First-principles data

| compound | symmetry | case | lab value | theory | remark | result |
|---|---|---|---|---|---|---|
| NaSbSe2 | R-3m | +1.5% biaxial strain parallel to (11-20), zero out-of-plane strain | unstrained NaSbSe2 (Fm-3m): band gap 1.3 eV (298 K, approximate) | hybrid DFT (HSE06) | - | calculated minimum direct band gap 1.489 eV; strain energy 3.213 meV per atom; average in-plane normal stress (+ tensile, − compressive) 1.283 GPa |
| Co2PdPtNi8 | C2/m | - | - | r2SCAN+rVV10 | - | formation enthalpy -0.01 eV/atom |
| MgGa2GeN4 | Pmm2 | - | - | DFT (r2SCAN) | - | lowest optical phonon frequency at Γ (imaginary shown as negative) 143.9 cm^-1; average lattice thermal conductivity at 300 K 64.83 W/mK; mean κ_lat of the monoisotopic crystal at T = 300 K 69.88 W/mK |
| Cs3F2Br | P-3m1 | keeping the Cs3F2Cl lattice | - | hybrid DFT (HSE06) | - | calculated energy band gap 5.58 eV |
| CoPt2Ni | P2/m | biaxial ε∥ = -1.2%, (001) plane | - | DFT (PBEsol) | - | V/N 12.9 Å³/atom |
| Mg2PbSiPAs3 | P1 | - | - | r2SCAN+rVV10 | - | electron band mass 0.32 mₑ |
| ordered Cs0.5Rb1.5CuO2 | Amm2 | - | - | DFT (r2SCAN) | - | formation enthalpy -1.11 eV/atom |
| ordered Mg0.25Cd0.75Se0.5Te0.5 | Cmm2 | - | - | DFT (r2SCAN) | - | cell parameter a 8.933 Å; lattice constant b 8.940 Å; c lattice constant 6.290 Å; mass density 5.122 g/cm3; mean NN distance 2.676 Å |
| Pt2Ag3 | R-3m | - | - | PET-OMat-S (machine-learned potential) | - | lowest optical phonon frequency at Γ (imaginary shown as negative) 33.61 cm^-1 |
| CsOsF6 | R-3m | - | - | WC | - | lowest optical phonon frequency at Γ (imaginary shown as negative) -72.36 cm^-1 |
| TaSe2H | Cm | - | - | HSE06+D3 | - | V/N 16.9 Å³/atom |
| Ag2ScGaSSe3 | P1 | - | - | PET-OMAD-S (machine-learned potential) | - | modulus of rigidity (Hill average) 10.28 GPa; E_Hill 29.04 GPa; ν_VRH 0.413; polycrystalline longitudinal sound velocity 3.688 km s⁻¹; S-wave velocity of the polycrystalline material 1.423 km s⁻¹; Debye temperature (elastic) 165.4 K |
| ordered Cd0.25Hg0.75Te | Pmm2 | - | - | DFT (PBEsol) | - | formation enthalpy -0.20 eV/atom |
| rhombohedral LaFeO3 | R-3c | uniaxial [0001] strain of -3%, laterally clamped | unstrained LaFeO3 (orthorhombic perovskite, Pnma): saturation moment per atom 0.0088 μB (single crystal, in a saturating field, weak ferromagnetic moment of canted antiferromagnet) | PBEsol+SOC | - | net magnetization 0.66 Bohr magnetons per atom |
| Ti2CN4 | P-3m1 | - | - | DFT (r2SCAN) | - | formation enthalpy -1.07 eV/atom |
| ordered Mg0.25Zn0.75O | R-3m | under 2 GPa | - | DFT (PBEsol) | - | lowest optical phonon frequency at Γ (imaginary shown as negative) 100.6 cm^-1; average lattice thermal conductivity at 300 K 6.959 W/mK; in-plane (⊥ c) lattice thermal conductivity at 300 K 7.616 W/mK; c-axis κ_lat at 300 K 5.644 W/mK; mean κ_lat of the monoisotopic crystal at T = 300 K 7.070 W/mK |
| InFeVBr6 | P312 | - | - | optB86b-vdW | not the ground state | net magnetization 0.72 Bohr magnetons per atom |
| CaTiPt2Sn | I-4m2 | - | - | PET-OMat-S (machine-learned potential) | without LO-TO splitting | highest-frequency Γ mode without LO–TO splitting 225 cm^-1 |
| Ca2ZnO3 | Cmc2_1 | - | - | DFT (PBEsol) | without LO-TO splitting | highest-frequency Γ mode without LO–TO splitting 534 cm^-1 |
| ZnGa2ZrN4 | I-4 | - | - | hybrid DFT (HSE06) | - | calculated energy band gap 3.67 eV |
| Mg3Zn5S5Te3 | P3m1 | - | - | PET-OMat-S (machine-learned potential) | - | V/N 24.8 Å³/atom |
| T2-MgAl2C2 | - | - | - | TASK | - | calculated energy band gap 2.53 eV |
| SnPbAuBr7 | P1 | - | - | DFT (PBEsol) | - | formation enthalpy -0.73 eV/atom |
| LuHAt2 | P63/mmc | at 2 GPa | - | HSE06+D3 | - | calculated energy band gap 3.09 eV |